First-principles data

XeF2* on rutile TiO2(110) chlorinated with 2.6 on-top and 2.6 bridging Cl per nm², molecular adsorption, coverage 0.87 nm⁻² by r2SCAN+rVV10 (remark: at best metastable, as a reacted form is lower in r2SCAN+rVV10) → slab deformation energy 0.21 eV, ΔE_def of the adsorbate 0.12 eV, interaction energy between the distorted adsorbate and distorted surface -1.42 eV, change in nonlocal dispersion energy on adsorption -0.30 eV, ΔE_ZPE on adsorption 0.02 eV, ω_max of the adsorbate (harmonic) 572 1/cm
Si(100)-(2×1), with one H on each dimer atom, band of the symmetric Mo-Cl stretch of Cl bonded to Mo (mixed with the motion of the slab's own bonds; one mode per cell) at the reacting site after the step Si-H* + MoCl5 → Si-MoCl4* + HCl, 1.2 nm² cell by DFT-PBEsol (remark: the product may have lower forms; less sure, as it couples to atoms that were held) → harmonic frequency ω 378 1/cm
AlN (space group P63mc, No. 186), wurtzite, uniaxial tension along [10-11], all other stress components relaxed by DFT-PBEsol → true stress at 15% tensile strain 37.4 GPa, true stress at 17.5% tensile strain 41.0 GPa, true stress at 20% tensile strain 43.1 GPa, true stress at 21.2% tensile strain 43.6 GPa, true stress at 21.9% tensile strain 43.1 GPa, true stress at 22.5% tensile strain 42.8 GPa
amorphous MoO3 with 4.1 × 10¹⁴ OH/cm² (model of Mo native oxide), reaction O-H* + Ru(tmm)(CO)3 → O-Ru(CO)3(tmm·H)* (Ru(tmm)(CO)3 = tricarbonyl(trimethylenemethane)ruthenium) at a full inhibitor layer of 3-hexyne (bound by hexyne + H* → C6H11*; 2.7 per nm²), in-plane cell area 1.46 nm² by HSE06-D3(BJ)//r2SCAN+rVV10 (remark: not checked against measurements; one patch of a glass that a learned potential made) → reaction energy from the separated reactants to the adsorbed products 0.47 eV
the gas-phase dissociative electron attachment e⁻ + SnCl3(OCH2CF3) → SnCl3⁻ + OCH2CF3 by ωB97M-V//ωB97X-D3(BJ) (remark: not checked against measurements) → 0 K thermochemical limit for the reaction -0.95 eV
polar orthorhombic (Pca21) Hf0.5Zr0.5O2 with Ti on 18.8% of the cation sites, stress-free, one quasi-random Hf13Zr13Ti6O64 cell, lowest unconstrained path found for polarization reversal in 32 formula units by DFT (LDA) (remark: not checked against measurements) → barrier height for polarization switching 32.4 meV per formula unit
isolated neutral Be–Ir diatomic system, lowest state identified, atoms colliding head-on, vs. initial relative kinetic energy by scalar-relativistic Hartree-Fock (remark: not checked against measurements) → distance of closest approach at 300 eV 0.585 Å, distance of closest approach at 1000 eV 0.3916 Å, distance of closest approach at 3000 eV 0.2506 Å
SiCl on the (110) surface of molybdenum precovered with 16.9 silicon atoms per nm², slab cell with a surface area of 1.12 nm² by RPBE//rev-vdW-DF2 (remark: the same calculation in rev-vdW-DF2 missed its lab check on clean surfaces; the surface itself rearranges) → E_f [SiH4(g)/HCl(g)/H2(g) reference] -0.67 eV
Lu+Nb co-substituted HfO2 with the tetragonal P42/nmc structure (cation-site fractions: 6.25% Lu, 6.25% Nb), fully relaxed, single Hf28Lu2Nb2O64 SQS by HSE06 on r2SCAN+rVV10 geometries (remark: not checked against measurements) → highest occupied energy level vs. that of the polar Pca2_1 polymorph, aligned on the anions -0.10 eV, conduction band edge relative to that of the polar Pca21 phase, with levels aligned at the anions 0.10 eV
silanol-terminated SiO2 (α-cristobalite, (101) face) with 4.9 single ≡Si–OH sites per nm², C atom (in a molecule with no bond to the surface; bonded to 3 H and C; one of 6 alike) of intact adsorbed 2,2,6,6-tetramethyl-3,5-heptanedione (enol), 0.61 nm⁻² coverage by HSE06 ΔSCF on r2SCAN+rVV10 geometries (remark: its lab check passed, but had no case like this) → C 1s binding energy (referenced to the vacuum level of the adsorbate-free surface, calibrated to one measured line) 290.31 eV
clean (110)-oriented RuAl surface, surface Ru atom (bonded to 6 Al and 4 Ru, and to Br of the adsorbate; level with the adsorbate-free surface's top heavy atom; one of 3 alike) beside reacted SiBr4 (split into BrSi (on Ru), 2 × Br (on Al and Ru) and Br (on Ru)), 1.00 nm⁻² coverage by r2SCAN on r2SCAN+rVV10 geometries (remark: other products may be lower) → initial-state Bader charge of Ru (no core hole) -1.61 e, Bader charge of Ru with the core hole (hole charge included) -1.48 e, difference between the highest and lowest initial-state Ru 3d5/2 shifts of like atoms 0.05 eV
O vacancy capturing one H in amorphous In-Zn-O (In:Zn = 1:2), averaged across sites by HISS + transition-state theory with r2SCAN prefactors (remark: a learned potential made the glass; not checked against measurements; in r2SCAN it would probably ionise first at some sites) → log10 k_hop(100 °C) in s⁻¹, minimum-Ea transfer of H from a metal cation to a lattice oxygen giving OH, charge state +1 -6.0, log10 k_hop(250 °C) in s⁻¹, minimum-Ea transfer of H from a metal cation to a lattice oxygen giving OH, charge state +1 -0.6, log10 k_hop(400 °C) in s⁻¹, minimum-Ea transfer of H from a metal cation to a lattice oxygen giving OH, charge state +1 2.5